Simulation summary

Crystal, Symmetry, Functional, Remark, Total energy with respect to the C2/m configuration with 57% unlike-atom pairs [meV/atom]
Al3GaSc2N6, "P-1, No. 2", DFT-PBEsol, doubtful: it includes the strain energy of another functional's geometry, -21.10